tetragonal Fe3Co [I4/mmm, tetragonal], neutral Co monovacancy, 32-atom cell, Fe-rich by SCAN+rVV10 (remark: doubtful: it includes the strain energy of another functional's geometry) => E_form 2.45 eV
hexagonal Sc2Co12P7 [P-6, hexagonal], neutral Sc monovacancy (12-fold site), 42-atom cell by PBEsol+DMFT => largest paramagnetic-state d-shell local moment at long times 0.320 μB, largest instantaneous d-electron local moment 1.430 μB
Pb7Se3Te4 [Cm], Bi substituting for Pb (site 2 of 7), 1 in 21 by HSE06 => calculated energy separation between the highest filled and lowest empty states 0.000 eV
monoclinic Cs2CaZn2SeS3 [Cm, monoclinic] by r2SCAN => volume per atom 27.5 A^3/atom
rhombohedral LaYGeSe [R3m, rhombohedral], P substitutional on Ge, 1 in 7 by vdW-DF3-opt2 => DOS within ~0.4 eV of E_F 0.246 states/eV per atom
Hg2OCl [P-1], F substituting for O, 1 in 8 by r2SCAN+D4 => calculated max. energy gap near E_F 1.890 eV, calculated energy separation between the highest filled and lowest empty states 0.000 eV
TaNi [P4/nmm] by HSE06 => calculated E_g 0.00 eV
Cd2HgSe2Te [Imm2], As substituting for Te, 1 in 5 by PBEsol => substitution energy 1.22 eV